DFT results

Within DFT-r2SCAN, Sr$_{3}$HfTiGeO$_{9}$ (P3m1, #156) is found to have a crystal density of 6.40 g/cc, a formation energy ΔE$_{cp}$ relative to the most competing phases of 16 meV atom⁻¹ and a cohesive energy (E$_{coh}$) of 6.25 eV/atom.